DFT results

intermetallic Sc<sub>5</sub>AuAg<sub>4</sub> (P4/mmm) / HSE06 / elastic stiffness coefficient c<sub>33</sub> 126.5 GPa / elastic stiffness coefficient c<sub>44</sub> 55.64 GPa / Voigt-Reuss-Hill Poisson ratio ν<sub>VRH</sub> 0.307 / polycrystalline P-wave velocity 4.467 km/s / transverse sound velocity v<sub>t</sub> of the polycrystalline aggregate 2.358 km/s / Debye temperature from elastic wave velocities 288.7 K
YGe<sub>2</sub> (yttrium germanide) (I4<sub>1</sub>/amd) / r2SCAN / elastic stiffness coefficient c<sub>33</sub> 132.3 GPa / elastic stiffness coefficient c<sub>44</sub> 10.30 GPa / Voigt-Reuss-Hill Poisson ratio ν<sub>VRH</sub> 0.351
V<sub>2</sub>Cr<sub>4</sub>C<sub>3</sub>N<sub>3</sub> (P3m1) / PBEsol / elastic stiffness coefficient c<sub>33</sub> 884.5 GPa / elastic stiffness coefficient c<sub>44</sub> 266.0 GPa / Voigt-Reuss-Hill Poisson ratio ν<sub>VRH</sub> 0.218 / polycrystalline P-wave velocity 10.31 km/s / transverse sound velocity v<sub>t</sub> of the polycrystalline aggregate 6.188 km/s / Debye temperature from elastic wave velocities 1013 K
intermetallic Mo<sub>3</sub>Rh<sub>2</sub>Cu<sub>3</sub> (R32) / r2SCAN / elastic stiffness coefficient c<sub>33</sub> 322.1 GPa / elastic stiffness coefficient c<sub>44</sub> 67.79 GPa / Voigt-Reuss-Hill Poisson ratio ν<sub>VRH</sub> 0.339 / polycrystalline P-wave velocity 5.623 km/s / transverse sound velocity v<sub>t</sub> of the polycrystalline aggregate 2.774 km/s / Debye temperature from elastic wave velocities 385.9 K
GeS<sub>2</sub>-II / SOGGA / elastic stiffness coefficient c<sub>33</sub> 41.38 GPa / elastic stiffness coefficient c<sub>44</sub> 26.93 GPa / Voigt-Reuss-Hill Poisson ratio ν<sub>VRH</sub> 0.229 / polycrystalline P-wave velocity 3.531 km/s / transverse sound velocity v<sub>t</sub> of the polycrystalline aggregate 2.093 km/s / Debye temperature from elastic wave velocities 243.0 K; vs expt.: GeS2 (amorphous): Debye temperature 170 K (low-temperature limit)
intermetallic Ti<sub>2</sub>WAl<sub>2</sub> (P4/mbm) / r2SCAN / elastic stiffness coefficient c<sub>33</sub> 176.8 GPa / elastic stiffness coefficient c<sub>44</sub> 118.0 GPa / Voigt-Reuss-Hill Poisson ratio ν<sub>VRH</sub> 0.289
In2GaBP4 (I-42m), on the lattice of In2GaBAs4 / PBEsol / elastic stiffness coefficient c<sub>33</sub> 98.11 GPa / elastic stiffness coefficient c<sub>44</sub> 50.60 GPa / Voigt-Reuss-Hill Poisson ratio ν<sub>VRH</sub> 0.159 / polycrystalline P-wave velocity 5.076 km/s / transverse sound velocity v<sub>t</sub> of the polycrystalline aggregate 3.232 km/s / Debye temperature from elastic wave velocities 374.6 K
Ba2GeTe3 (P-3m1), on the lattice of Ba2SnTe3 / r2SCAN / elastic stiffness coefficient c<sub>33</sub> 48.08 GPa / elastic stiffness coefficient c<sub>44</sub> 24.71 GPa / Voigt-Reuss-Hill Poisson ratio ν<sub>VRH</sub> 0.232 / polycrystalline P-wave velocity 3.218 km/s / transverse sound velocity v<sub>t</sub> of the polycrystalline aggregate 1.902 km/s / Debye temperature from elastic wave velocities 183.1 K
Ba<sub>2</sub>CoCuN (barium cobalt copper nitride) (P4/mmm) / BEEF-vdW / elastic stiffness coefficient c<sub>33</sub> 202.8 GPa / elastic stiffness coefficient c<sub>44</sub> 17.17 GPa / Voigt-Reuss-Hill Poisson ratio ν<sub>VRH</sub> 0.278 / polycrystalline P-wave velocity 3.970 km/s / transverse sound velocity v<sub>t</sub> of the polycrystalline aggregate 2.203 km/s / Debye temperature from elastic wave velocities 254.4 K
LaCrRh6 (P4/mmm) / HSE06 / elastic stiffness coefficient c<sub>33</sub> 260.5 GPa / elastic stiffness coefficient c<sub>44</sub> 86.38 GPa / Voigt-Reuss-Hill Poisson ratio ν<sub>VRH</sub> 0.302 / polycrystalline P-wave velocity 5.276 km/s / transverse sound velocity v<sub>t</sub> of the polycrystalline aggregate 2.812 km/s / Debye temperature from elastic wave velocities 378.8 K
InTlF<sub>6</sub> (indium thallium fluoride) (R-3) / LDA / elastic stiffness coefficient c<sub>33</sub> 83.68 GPa / elastic stiffness coefficient c<sub>44</sub> 31.50 GPa / Voigt-Reuss-Hill Poisson ratio ν<sub>VRH</sub> 0.374 / polycrystalline P-wave velocity 3.711 km/s / transverse sound velocity v<sub>t</sub> of the polycrystalline aggregate 1.667 km/s / Debye temperature from elastic wave velocities 235.5 K
intermetallic Co<sub>2</sub>IrAl<sub>4</sub> (R-3m) / PBEsol / elastic stiffness coefficient c<sub>33</sub> 301.8 GPa / elastic stiffness coefficient c<sub>44</sub> 81.48 GPa / Voigt-Reuss-Hill Poisson ratio ν<sub>VRH</sub> 0.260 / polycrystalline P-wave velocity 6.276 km/s / transverse sound velocity v<sub>t</sub> of the polycrystalline aggregate 3.574 km/s / Debye temperature from elastic wave velocities 499.0 K
intermetallic V<sub>2</sub>AuAl (I4/mmm) / PBEsol / elastic stiffness coefficient c<sub>33</sub> 312.0 GPa / elastic stiffness coefficient c<sub>44</sub> 124.5 GPa / Voigt-Reuss-Hill Poisson ratio ν<sub>VRH</sub> 0.361
B<sub>13</sub>C<sub>2</sub> (R-3m) / r2SCAN / elastic stiffness coefficient c<sub>33</sub> 474.0 GPa / elastic stiffness coefficient c<sub>44</sub> 113.5 GPa / Voigt-Reuss-Hill Poisson ratio ν<sub>VRH</sub> 0.209 / polycrystalline P-wave velocity 13.56 km/s / transverse sound velocity v<sub>t</sub> of the polycrystalline aggregate 8.223 km/s / Debye temperature from elastic wave velocities 1387 K
Ca<sub>2</sub>MgAuN (calcium magnesium gold nitride) (P4/mmm) / SOGGA / elastic stiffness coefficient c<sub>33</sub> 133.6 GPa / elastic stiffness coefficient c<sub>44</sub> 34.78 GPa / Voigt-Reuss-Hill Poisson ratio ν<sub>VRH</sub> 0.266 / polycrystalline P-wave velocity 4.657 km/s / transverse sound velocity v<sub>t</sub> of the polycrystalline aggregate 2.628 km/s / Debye temperature from elastic wave velocities 324.0 K
BaSb<sub>4</sub>O<sub>6</sub> (P4/mmm), lattice fixed to that of BaV<sub>4</sub>O<sub>6</sub> / PBEsol / elastic stiffness coefficient c<sub>33</sub> 620.6 GPa / elastic stiffness coefficient c<sub>44</sub> 66.76 GPa / Voigt-Reuss-Hill Poisson ratio ν<sub>VRH</sub> 0.391 / polycrystalline P-wave velocity 7.844 km/s / transverse sound velocity v<sub>t</sub> of the polycrystalline aggregate 3.316 km/s / Debye temperature from elastic wave velocities 506.1 K
InHBr2 (I4/mcm) / SG4 (remark: doubtful: it relaxed to a cell whose proportions differ from the given one's by over 8%) / elastic stiffness coefficient c<sub>33</sub> 12.58 GPa / elastic stiffness coefficient c<sub>44</sub> 6.98 GPa / Voigt-Reuss-Hill Poisson ratio ν<sub>VRH</sub> 0.318 / polycrystalline P-wave velocity 2.330 km/s / transverse sound velocity v<sub>t</sub> of the polycrystalline aggregate 1.203 km/s / Debye temperature from elastic wave velocities 135.7 K
intermetallic Zr<sub>8</sub>NiPtGa<sub>2</sub> (P422) / r2SCAN / elastic stiffness coefficient c<sub>33</sub> 172.0 GPa / elastic stiffness coefficient c<sub>44</sub> 29.23 GPa / Voigt-Reuss-Hill Poisson ratio ν<sub>VRH</sub> 0.413 / polycrystalline P-wave velocity 4.404 km/s / transverse sound velocity v<sub>t</sub> of the polycrystalline aggregate 1.694 km/s / Debye temperature from elastic wave velocities 211.0 K
TiSeS (P-4m2) / rev-vdW-DF2 / elastic stiffness coefficient c<sub>33</sub> 25.93 GPa / elastic stiffness coefficient c<sub>44</sub> 7.58 GPa / Voigt-Reuss-Hill Poisson ratio ν<sub>VRH</sub> 0.281
LaRuPtSi<sub>2</sub> (lanthanum ruthenium platinum silicide) (P4/nmm) / r2SCAN / elastic stiffness coefficient c<sub>33</sub> 204.1 GPa / elastic stiffness coefficient c<sub>44</sub> 65.23 GPa / Voigt-Reuss-Hill Poisson ratio ν<sub>VRH</sub> 0.305 / polycrystalline P-wave velocity 5.139 km/s / transverse sound velocity v<sub>t</sub> of the polycrystalline aggregate 2.723 km/s / Debye temperature from elastic wave velocities 346.4 K
intermetallic MnRh<sub>2</sub>Ga<sub>4</sub> (P4/mmm) / PBEsol / elastic stiffness coefficient c<sub>33</sub> 210.7 GPa / elastic stiffness coefficient c<sub>44</sub> 64.05 GPa / largest local spin magnetic moment μ<sub>spin</sub> 2.035 μB / Voigt-Reuss-Hill Poisson ratio ν<sub>VRH</sub> 0.340 / polycrystalline P-wave velocity 5.021 km/s / transverse sound velocity v<sub>t</sub> of the polycrystalline aggregate 2.469 km/s
RbAlPH (P6<sub>3</sub>mc) / r2SCAN / elastic stiffness coefficient c<sub>33</sub> 60.53 GPa / elastic stiffness coefficient c<sub>44</sub> 26.23 GPa / Voigt-Reuss-Hill Poisson ratio ν<sub>VRH</sub> 0.232 / polycrystalline P-wave velocity 5.347 km/s / transverse sound velocity v<sub>t</sub> of the polycrystalline aggregate 3.157 km/s / Debye temperature from elastic wave velocities 373.2 K
Ba<sub>2</sub>BiBr (barium bismuth bromide) (R-3m) / HSE06 / elastic stiffness coefficient c<sub>33</sub> 23.46 GPa / elastic stiffness coefficient c<sub>44</sub> 12.35 GPa / Voigt-Reuss-Hill Poisson ratio ν<sub>VRH</sub> 0.260 / polycrystalline P-wave velocity 2.565 km/s / transverse sound velocity v<sub>t</sub> of the polycrystalline aggregate 1.461 km/s / Debye temperature from elastic wave velocities 137.1 K
intermetallic RuAgCo<sub>2</sub>Al<sub>4</sub> (I4/mmm) / HSE12s / elastic stiffness coefficient c<sub>33</sub> 273.6 GPa / elastic stiffness coefficient c<sub>44</sub> 113.8 GPa / Voigt-Reuss-Hill Poisson ratio ν<sub>VRH</sub> 0.244 / polycrystalline P-wave velocity 6.817 km/s / transverse sound velocity v<sub>t</sub> of the polycrystalline aggregate 3.965 km/s / Debye temperature from elastic wave velocities 562.1 K